Relaxed structures from a DFT study of Sc on Hf's site next to Si on Hf's site in HfO2 (Pca21)

They can include metastable forms and reference structures, such as a clean host or a free molecule. Learned potentials proposed many of the starting structures, and made any amorphous part.

A periodic cell (Hf46O96ScSi, charge -3), relaxed in DD-r2SCAN (21.2% exact exchange):
144
Lattice="-5.2256 -10.0338 5.043 -5.2256 5.0169 -10.086 5.2256 -5.0169 -10.086" pbc="T T T"
Hf -0.161 -1.158 -17.652
O -1.387 -4.785 -16.378
O -1.402 0.177 -16.393
O -0.687 -2.141 -15.817
Hf -2.454 -6.178 -15.159
Hf 0.161 -3.844 -15.126
Hf -2.447 -1.165 -15.126
O -3.83 -5.202 -13.881
O -1.234 -4.815 -13.868
O -3.834 -0.225 -13.857
O -1.223 0.195 -13.87
O -4.497 -7.856 -13.367
O -1.929 -7.165 -13.331
O -4.541 -2.871 -13.291
O 0.675 -2.871 -13.305
O -1.921 -2.162 -13.312
Hf -2.776 -8.864 -12.602
Hf -5.41 -6.201 -12.607
Hf -0.178 -6.189 -12.613
Hf -2.787 -3.856 -12.609
Hf 2.44 -3.834 -12.612
Hf -0.172 -1.167 -12.614
Hf -2.797 1.163 -12.577
O -4.004 -5.233 -11.352
O -1.4 0.154 -11.351
O -4.015 -10.21 -11.348
O -1.396 -9.849 -11.341
O 1.204 -5.213 -11.34
O -1.397 -4.817 -11.343
O 3.805 -4.836 -11.346
O -4.015 -0.225 -11.327
O -5.96 -7.237 -10.876
O -3.308 -7.867 -10.788
O -0.701 -7.172 -10.799
O -3.29 -2.865 -10.796
O 1.909 -2.856 -10.79
O -0.686 -2.16 -10.786
O -3.295 2.126 -10.754
O -5.931 -2.15 -10.736
Hf -2.421 -11.211 -10.058
Hf -5.063 -8.855 -10.086
Hf 0.156 -8.876 -10.077
Hf -2.427 -6.181 -10.071
Hf 2.782 -6.191 -10.07
Hf -5.041 -3.871 -10.082
Hf 0.187 -3.843 -10.079
Hf -2.445 -1.175 -10.081
Hf -5.047 1.174 -10.085
O -6.168 -5.111 -8.989
O -3.852 -10.243 -8.832
O -1.259 -9.793 -8.839
O 1.431 -5.181 -8.805
O -3.699 -5.145 -8.821
O -1.155 -4.825 -8.817
O 4.036 -4.815 -8.829
O -3.814 -0.192 -8.81
O -6.421 0.229 -8.829
O -1.209 0.195 -8.825
O -1.947 -12.175 -8.269
O -4.509 -7.874 -8.298
O 0.705 -7.84 -8.28
O -4.575 -2.861 -8.251
O 0.702 -2.849 -8.254
O -1.913 -2.152 -8.284
O -4.532 2.158 -8.253
O -7.178 -7.198 -8.228
O -1.903 -7.157 -8.248
O 3.303 -7.155 -8.238
O -7.28 -1.934 -8.128
Hf -2.769 -8.875 -7.582
Hf 2.435 -8.876 -7.572
Si -8.166 -3.34 -7.614
Hf -0.157 -1.153 -7.556
Hf -2.772 1.19 -7.562
Sc -0.202 -11.181 -7.533
Hf -5.369 -6.181 -7.516
Hf -0.145 -6.17 -7.547
Hf -2.747 -3.834 -7.544
Hf 2.459 -3.813 -7.529
Hf -5.398 -1.158 -7.547
O -4.002 -10.23 -6.328
O 1.234 -10.194 -6.314
O -1.395 -9.807 -6.294
O -3.921 -5.228 -6.312
O 1.222 -5.188 -6.284
O -1.367 -4.807 -6.295
O -4.012 -0.182 -6.301
O -1.398 0.181 -6.303
O -9.31 -5.324 -6.227
O -6.448 -4.901 -6.228
O -8.557 -2.811 -5.909
O -3.303 -7.879 -5.752
O -5.952 -7.266 -5.761
O -3.324 -2.845 -5.755
O -0.718 -2.173 -5.774
O -0.717 -12.208 -5.726
O 1.909 -7.856 -5.748
O -0.683 -7.162 -5.736
O 1.914 -2.842 -5.708
O -5.915 -2.123 -5.717
O -3.319 2.16 -5.744
Hf 0.191 -13.904 -5.087
Hf -2.413 -11.205 -5.07
Hf 0.171 -8.88 -5.057
Hf -7.665 -6.129 -5.112
Hf -5.072 -3.874 -5.072
Hf -5.046 -8.882 -5.047
Hf -2.431 -6.185 -5.045
Hf 0.177 -3.825 -5.006
Hf -2.45 -1.155 -5.037
O -3.819 -10.238 -3.807
O -1.213 -9.843 -3.791
O -9.03 -5.193 -3.769
O -3.843 -5.212 -3.797
O -6.456 -4.803 -3.753
O -1.231 -4.836 -3.784
O -3.862 -0.203 -3.782
O -1.305 0.254 -3.771
O -4.528 -7.874 -3.25
O -1.929 -2.161 -3.252
O -1.924 -12.183 -3.243
O -7.149 -7.165 -3.236
O -1.916 -7.171 -3.218
O -4.544 -2.865 -3.211
O 0.63 -2.973 -3.115
Hf -2.782 -8.875 -2.529
Hf -5.416 -6.201 -2.522
Hf -0.181 -6.192 -2.504
Hf -2.801 -3.842 -2.527
Hf -0.17 -1.159 -2.516
O -4.003 -10.169 -1.322
O -1.401 -9.821 -1.284
O -4.022 -5.206 -1.28
O -1.413 -4.831 -1.268
O -3.315 -7.845 -0.717
O -5.936 -7.2 -0.719
O -3.325 -2.849 -0.719
O -0.744 -2.197 -0.664
Hf -2.473 -6.157 0.002
Hf -2.448 -11.143 0.106
Hf -5.02 -8.898 0.053
O -4.145 -10.552 1.072
O -3.827 -5.128 1.211
O -4.501 -7.847 1.814

A periodic cell (Hf46O96ScSi, charge -1), relaxed in r2SCAN:
144
Lattice="-5.2462 -10.0603 5.0588 -5.2462 5.0301 -10.1176 5.2462 -5.0301 -10.1176" pbc="T T T"
Hf -0.168 -1.185 -17.694
O -1.377 -4.79 -16.426
O -1.421 0.169 -16.445
O -0.686 -2.152 -15.859
Hf 0.195 -3.842 -15.174
Hf -2.459 -1.174 -15.17
Hf -2.432 -6.101 -15.134
O -3.844 -5.205 -13.893
O -1.215 -4.806 -13.891
O -3.845 -0.224 -13.902
O -1.213 0.19 -13.915
O -4.545 -7.899 -13.371
O 0.715 -2.854 -13.355
O -1.928 -7.172 -13.331
O -4.562 -2.871 -13.34
O -1.925 -2.159 -13.343
Hf -2.808 -8.884 -12.661
Hf -5.432 -6.209 -12.653
Hf -0.162 -1.163 -12.653
Hf -0.168 -6.198 -12.627
Hf 2.463 -3.851 -12.648
Hf -2.799 -3.839 -12.622
Hf -2.816 1.167 -12.646
O -4.024 -10.253 -11.391
O -1.386 -9.878 -11.436
O -4.028 -5.244 -11.377
O 1.207 -5.227 -11.364
O 3.803 -4.856 -11.367
O -1.404 -4.836 -11.368
O -4.034 -0.207 -11.361
O -1.403 0.224 -11.379
O -5.959 -7.251 -10.896
O -3.309 -7.907 -10.834
O -0.684 -7.209 -10.815
O -3.304 -2.859 -10.827
O 1.918 -2.85 -10.842
O -5.954 -2.169 -10.788
O -0.691 -2.151 -10.828
O -3.339 2.169 -10.812
Hf -2.386 -11.248 -10.105
Hf -5.077 -8.899 -10.135
Hf 0.171 -8.925 -10.11
Hf -2.44 -6.214 -10.113
Hf 2.785 -6.227 -10.104
Hf -5.072 -3.879 -10.129
Hf 0.177 -3.849 -10.108
Hf -2.448 -1.159 -10.117
Hf -5.081 1.162 -10.095
O -6.323 -5.009 -9.018
O -3.831 -10.274 -8.861
O -1.237 -9.846 -8.881
O -1.208 0.218 -8.858
O -3.768 -5.204 -8.846
O 1.419 -5.221 -8.833
O -1.186 -4.834 -8.838
O 4.024 -4.85 -8.84
O -3.816 -0.19 -8.836
O -6.456 0.091 -8.832
O -1.841 -12.272 -8.327
O -4.54 -7.875 -8.34
O 0.704 -7.905 -8.297
O -7.185 -7.232 -8.298
O -1.917 -7.193 -8.293
O 3.328 -7.229 -8.289
O -4.551 -2.863 -8.302
O 0.702 -2.852 -8.297
O -1.922 -2.156 -8.31
O -4.561 2.137 -8.268
O -7.185 -2.279 -8.069
Hf -2.773 -8.909 -7.619
Hf 2.438 -8.92 -7.584
Hf -5.428 -6.193 -7.648
Hf -0.169 -6.21 -7.579
Hf -2.787 -3.846 -7.585
Hf 2.445 -3.841 -7.563
Hf -0.169 -1.151 -7.6
Hf -2.765 1.194 -7.586
Sc -0.164 -11.26 -7.538
Hf -5.377 -1.188 -7.548
Si -8.071 -3.406 -7.215
O -6.948 -4.599 -6.598
O 1.255 -10.252 -6.302
O -4.035 -10.22 -6.342
O -1.396 -9.858 -6.341
O -9.357 -5.218 -6.287
O -4.128 -5.161 -6.335
O 1.192 -5.22 -6.308
O -1.446 -4.851 -6.311
O -4.007 -0.189 -6.314
O -1.383 0.193 -6.316
O -3.353 -7.859 -5.805
O 1.919 -7.888 -5.769
O -0.71 -7.197 -5.756
O -5.99 -7.078 -5.792
O -3.322 -2.835 -5.771
O -0.704 -2.177 -5.789
O -3.307 2.167 -5.762
O -0.705 -12.235 -5.733
O 1.916 -2.881 -5.746
O -8.539 -2.82 -5.724
O -5.919 -2.087 -5.686
Hf -7.773 -6.122 -5.162
Hf 0.108 -13.94 -5.053
Hf -2.443 -11.222 -5.085
Hf 0.166 -8.899 -5.077
Hf -5.094 -8.833 -5.089
Hf -2.433 -1.15 -5.053
Hf -2.473 -6.203 -5.049
Hf -5.071 -3.792 -5.045
Hf 0.16 -3.85 -5.037
O -6.494 -4.819 -3.911
O -3.852 -10.232 -3.836
O -1.225 -9.864 -3.821
O -9.098 -5.233 -3.791
O -3.851 -5.204 -3.802
O -1.228 -4.851 -3.784
O -3.847 -0.198 -3.783
O -1.243 0.216 -3.774
O -1.941 -12.221 -3.255
O -4.544 -7.87 -3.279
O -7.185 -7.169 -3.259
O -1.927 -2.173 -3.251
O -1.937 -7.188 -3.232
O 0.645 -2.954 -3.171
O -4.549 -2.871 -3.224
Hf -2.795 -8.902 -2.552
Hf -5.439 -6.205 -2.565
Hf -0.176 -6.209 -2.514
Hf -2.782 -3.862 -2.523
Hf -0.153 -1.164 -2.537
O -4.022 -10.222 -1.317
O -1.408 -9.865 -1.325
O -4.014 -5.262 -1.271
O -1.418 -4.851 -1.244
O -3.3 -7.921 -0.677
O -5.898 -7.221 -0.703
O -3.325 -2.883 -0.712
O -0.716 -2.191 -0.676
Hf -2.453 -11.214 0.022
Hf -2.474 -6.218 0.005
Hf -4.984 -8.949 0.081
O -3.998 -10.519 1.145
O -3.822 -5.252 1.26
O -4.272 -8.14 2.035

A periodic cell (Hf46O96ScSi, charge -2, net moment 1 μB), relaxed in r2SCAN:
144
Lattice="-5.2462 -10.0603 5.0588 -5.2462 5.0301 -10.1176 5.2462 -5.0301 -10.1176" pbc="T T T"
Hf -0.162 -1.17 -17.701
O -1.39 -4.799 -16.43
O -1.412 0.181 -16.443
O -0.689 -2.15 -15.866
Hf -2.439 -6.145 -15.17
Hf 0.178 -3.847 -15.174
Hf -2.457 -1.166 -15.172
O -3.838 -5.208 -13.909
O -1.224 -4.822 -13.906
O -3.844 -0.215 -13.898
O -1.221 0.195 -13.911
O -4.518 -7.879 -13.407
O -1.936 -7.182 -13.362
O -4.56 -2.869 -13.338
O 0.689 -2.871 -13.349
O -1.929 -2.165 -13.35
Hf -5.427 -6.215 -12.652
Hf 2.456 -3.847 -12.653
Hf -0.171 -1.167 -12.652
Hf -2.791 -8.89 -12.643
Hf -0.172 -6.211 -12.645
Hf -2.801 -3.851 -12.634
Hf -2.807 1.175 -12.626
O -4.032 -10.241 -11.381
O -1.398 -9.874 -11.383
O -4.031 -5.241 -11.382
O 1.209 -5.231 -11.375
O -1.408 -4.834 -11.376
O 3.82 -4.847 -11.378
O -4.037 -0.211 -11.362
O -1.41 0.174 -11.383
O -5.961 -7.238 -10.889
O -3.316 -7.892 -10.824
O -0.697 -7.197 -10.822
O -3.311 -2.867 -10.824
O 1.92 -2.864 -10.828
O -5.955 -2.158 -10.783
O -0.692 -2.166 -10.821
O -3.32 2.156 -10.804
Hf -2.424 -11.237 -10.093
Hf -5.08 -8.878 -10.112
Hf 0.163 -8.908 -10.109
Hf -2.445 -6.201 -10.107
Hf 2.794 -6.219 -10.112
Hf -5.083 -3.882 -10.119
Hf 0.182 -3.857 -10.116
Hf -2.455 -1.173 -10.115
Hf -5.072 1.177 -10.109
O -6.321 -4.997 -8.97
O -3.855 -10.269 -8.855
O -1.258 -9.817 -8.865
O -3.77 -5.185 -8.852
O 4.042 -4.837 -8.85
O -1.209 0.199 -8.853
O 1.428 -5.213 -8.837
O -1.182 -4.833 -8.847
O -3.822 -0.193 -8.836
O -6.449 0.161 -8.846
O -1.927 -12.224 -8.304
O -4.536 -7.883 -8.315
O 0.702 -7.88 -8.299
O -7.187 -7.218 -8.281
O -1.92 -7.173 -8.274
O 3.323 -7.199 -8.282
O -4.578 -2.868 -8.282
O 0.699 -2.863 -8.288
O -1.925 -2.16 -8.303
O -4.556 2.152 -8.273
O -7.267 -2.104 -8.168
Sc -0.22 -11.193 -7.554
Hf -2.79 -8.89 -7.604
Hf 2.44 -8.902 -7.593
Hf -5.427 -6.168 -7.576
Hf -0.156 -6.193 -7.578
Hf -2.773 -3.854 -7.581
Hf 2.456 -3.836 -7.562
Hf -5.396 -1.175 -7.558
Hf -0.164 -1.163 -7.594
Hf -2.778 1.192 -7.589
Si -8.266 -3.27 -7.497
O -4.026 -10.252 -6.341
O 1.244 -10.235 -6.32
O -1.403 -9.839 -6.317
O -9.328 -5.267 -6.271
O -3.972 -5.241 -6.334
O 1.218 -5.214 -6.306
O -6.54 -4.85 -6.291
O -1.388 -4.821 -6.317
O -4.024 -0.188 -6.319
O -1.401 0.189 -6.319
O -8.561 -2.812 -5.892
O -3.314 -7.901 -5.759
O 1.922 -7.881 -5.766
O -5.966 -7.235 -5.778
O -0.689 -7.183 -5.755
O -3.333 -2.856 -5.776
O -0.705 -2.167 -5.778
O -3.321 2.168 -5.763
O -0.708 -12.241 -5.737
O 1.922 -2.859 -5.742
O -5.934 -2.121 -5.724
Hf 0.152 -13.949 -5.075
Hf -2.428 -11.235 -5.083
Hf -5.072 -8.888 -5.069
Hf 0.172 -8.898 -5.074
Hf -2.449 -6.199 -5.064
Hf -7.697 -6.134 -5.132
Hf -5.097 -3.882 -5.094
Hf -2.453 -1.169 -5.052
Hf 0.175 -3.842 -5.035
O -3.833 -10.264 -3.819
O -1.214 -9.867 -3.805
O -9.074 -5.217 -3.783
O -3.858 -5.225 -3.809
O -6.481 -4.816 -3.781
O -1.23 -4.844 -3.793
O -3.857 -0.2 -3.791
O -1.269 0.236 -3.782
O -1.928 -2.164 -3.253
O -1.93 -12.224 -3.247
O -4.55 -7.897 -3.249
O -7.178 -7.183 -3.246
O -1.932 -7.186 -3.223
O -4.56 -2.872 -3.224
O 0.654 -2.937 -3.168
Hf -2.794 -8.899 -2.546
Hf -5.436 -6.215 -2.536
Hf -0.18 -6.204 -2.515
Hf -2.806 -3.851 -2.542
Hf -0.144 -1.146 -2.536
O -4.026 -10.219 -1.322
O -1.41 -9.857 -1.297
O -4.028 -5.238 -1.278
O -1.42 -4.835 -1.264
O -3.318 -7.898 -0.695
O -5.938 -7.211 -0.706
O -3.331 -2.868 -0.718
O -0.721 -2.186 -0.677
Hf -5.043 -8.936 0.024
Hf -2.48 -6.185 -0.014
Hf -2.456 -11.187 0.062
O -4.036 -10.463 1.136
O -3.829 -5.184 1.233
O -4.481 -7.918 1.872

A periodic cell (Hf46O96ScSi, charge -3), relaxed in r2SCAN:
144
Lattice="-5.2462 -10.0603 5.0588 -5.2462 5.0301 -10.1176 5.2462 -5.0301 -10.1176" pbc="T T T"
Hf -0.163 -1.161 -17.71
O -1.396 -4.796 -16.427
O -1.412 0.18 -16.443
O -0.689 -2.148 -15.866
Hf -2.461 -6.192 -15.204
Hf 0.162 -3.854 -15.175
Hf -2.456 -1.167 -15.175
O -3.842 -5.218 -13.922
O -1.234 -4.825 -13.908
O -3.845 -0.226 -13.898
O -1.224 0.199 -13.912
O -4.518 -7.878 -13.404
O -1.939 -7.184 -13.37
O -1.93 -2.168 -13.353
O -4.56 -2.877 -13.332
O 0.677 -2.877 -13.347
Hf -0.179 -6.207 -12.652
Hf 2.449 -3.844 -12.654
Hf -0.174 -1.169 -12.656
Hf -2.788 -8.888 -12.643
Hf -5.432 -6.218 -12.648
Hf -2.799 -3.865 -12.65
Hf -2.809 1.168 -12.619
O -4.035 -10.239 -11.383
O -1.405 -9.873 -11.377
O -4.025 -5.248 -11.385
O 1.205 -5.228 -11.373
O -1.407 -4.829 -11.376
O 3.816 -4.847 -11.38
O -4.034 -0.227 -11.361
O -1.409 0.158 -11.385
O -5.978 -7.253 -10.905
O -3.318 -7.889 -10.82
O -0.7 -7.192 -10.829
O -3.301 -2.872 -10.829
O 1.918 -2.863 -10.823
O -5.952 -2.157 -10.773
O -0.687 -2.166 -10.82
O -3.307 2.135 -10.789
Hf -2.43 -11.241 -10.093
Hf -5.082 -8.878 -10.12
Hf 0.158 -8.902 -10.111
Hf -2.437 -6.199 -10.105
Hf 2.794 -6.209 -10.104
Hf -5.062 -3.88 -10.117
Hf 0.187 -3.852 -10.113
Hf -2.454 -1.177 -10.116
Hf -5.066 1.177 -10.119
O -6.203 -5.108 -9.008
O -3.863 -10.272 -8.859
O -1.26 -9.817 -8.866
O 4.054 -4.825 -8.855
O -6.442 0.231 -8.854
O -1.209 0.198 -8.851
O -3.715 -5.164 -8.847
O 1.44 -5.197 -8.831
O -1.158 -4.836 -8.843
O -3.824 -0.194 -8.836
O -1.956 -12.209 -8.297
O -4.53 -7.894 -8.323
O 0.705 -7.862 -8.305
O -7.207 -7.214 -8.254
O -1.913 -7.176 -8.272
O 3.314 -7.176 -8.264
O -4.593 -2.87 -8.278
O 0.702 -2.856 -8.279
O -1.922 -2.158 -8.31
O -4.551 2.165 -8.278
O -7.301 -1.955 -8.163
Sc -0.202 -11.21 -7.562
Hf -2.781 -8.899 -7.608
Hf 2.444 -8.9 -7.598
Hf -0.146 -6.187 -7.573
Hf -2.758 -3.844 -7.571
Hf 2.467 -3.824 -7.555
Si -8.2 -3.357 -7.628
Hf -5.419 -1.163 -7.573
Hf -0.159 -1.155 -7.583
Hf -2.784 1.193 -7.587
Hf -5.39 -6.196 -7.544
O -4.021 -10.259 -6.347
O 1.236 -10.223 -6.332
O -1.404 -9.83 -6.312
O -9.345 -5.332 -6.253
O -3.941 -5.244 -6.331
O 1.222 -5.203 -6.302
O -6.481 -4.906 -6.254
O -1.377 -4.818 -6.314
O -4.033 -0.184 -6.318
O -1.408 0.184 -6.321
O -8.591 -2.815 -5.918
O -3.314 -7.9 -5.769
O 1.918 -7.876 -5.765
O -5.973 -7.282 -5.777
O -0.684 -7.181 -5.753
O -3.336 -2.852 -5.773
O -0.717 -2.177 -5.79
O -3.33 2.166 -5.762
O -0.72 -12.242 -5.743
O 1.925 -2.848 -5.726
O -5.939 -2.132 -5.737
Hf 0.191 -13.94 -5.102
Hf -2.421 -11.235 -5.089
Hf -5.064 -8.904 -5.066
Hf 0.172 -8.905 -5.076
Hf -2.44 -6.202 -5.064
Hf -7.695 -6.144 -5.131
Hf -5.091 -3.886 -5.091
Hf -2.459 -1.158 -5.054
Hf 0.178 -3.834 -5.025
O -3.829 -10.267 -3.818
O -1.213 -9.867 -3.801
O -9.062 -5.21 -3.781
O -3.855 -5.228 -3.808
O -6.478 -4.813 -3.765
O -1.232 -4.848 -3.795
O -3.873 -0.206 -3.791
O -1.306 0.256 -3.781
O -1.933 -12.216 -3.251
O -4.547 -7.895 -3.258
O -1.938 -2.169 -3.261
O -7.179 -7.184 -3.245
O -1.926 -7.19 -3.228
O -4.565 -2.872 -3.221
O 0.632 -2.978 -3.126
Hf -2.794 -8.899 -2.541
Hf -5.438 -6.218 -2.533
Hf -0.182 -6.208 -2.514
Hf -2.813 -3.853 -2.538
Hf -0.172 -1.16 -2.527
O -4.023 -10.198 -1.324
O -1.412 -9.845 -1.286
O -4.042 -5.223 -1.282
O -1.421 -4.84 -1.271
O -3.324 -7.869 -0.715
O -5.956 -7.218 -0.719
O -3.336 -2.857 -0.722
O -0.742 -2.201 -0.663
Hf -2.48 -6.176 -0.001
Hf -2.458 -11.172 0.103
Hf -5.039 -8.921 0.051
O -4.151 -10.576 1.082
O -3.838 -5.147 1.217
O -4.521 -7.876 1.824
